Calculated properties

W3MoSi8 in P2/m, +0.8% uniaxial strain along [001] / PET-OMat-S (machine-learned potential) / mean atomic volume: 13.7 Å^3/atom
SrCaZrTiO6 in P-42c, +1% uniaxial strain along [001] / LDA / electron effective mass m*: 1.08 m0
Mg2B2O5 in P-1 / RPBE+D3 (remark: doubtful: it includes the strain energy of another functional's geometry) / E_f: -2.56 eV atom⁻¹
GeSiO4 in Cmmm, -1.2% uniaxial strain along [100] / SevenNet-l3i5 (machine-learned potential) / mean atomic volume: 8.7 Å^3/atom
TiN in Fm-3m, on the lattice of ZrN / MACE-MPA-0 (machine-learned potential) / Hill-averaged shear modulus G_H: 62.15 GPa / Young's modulus (Voigt–Reuss–Hill average): 152.4 GPa / c11: 125.5 GPa / c12: 76.31 GPa / c44: 113.4 GPa / Poisson's ratio (Voigt–Reuss–Hill average): 0.226; vs measured: unstrained TiN (cubic, Fm-3m): shear modulus 192 GPa, Young's modulus 370 GPa, Poisson's ratio 0.19
CuGaSSe in Cc, +2.4% biaxial strain in the (100) plane, other dimensions held / AM05+U / calculated bandgap energy: 0.97 eV; vs measured: unstrained CuGaSSe (I-42d): optical gap 1.92 eV (temperature not clearly stated, probably 77 K, absorption)
Sc6Ni7Ga16 in Fm-3m / PBE / largest atomic spin magnetic moment: 0.000 μB
HfSn3O8 in Cmmm, at 1.5 GPa / r2SCAN / reciprocal of the direction-averaged inverse hole effective mass: 0.984 m0
NbSi4C5 in I-4m2, +0.5% uniaxial strain along [001] / GFN1-xTB (tight binding) / mean atomic volume: 11.8 Å^3/atom
Rb2LiRhCl6 in P-3m1 / HSE06@PBE / calculated min. direct gap: 3.427 eV
wurtzite AlSb in P63mc / B3LYP / calculated bandgap energy: 2.08 eV; vs measured: AlSb (sphalerite, F-43m): band gap 1.58 eV (300 K, indirect)
Sn3SiS4Se4 in P-3m1 / r²SCAN+D3(BJ) / E_f: -0.45 eV atom⁻¹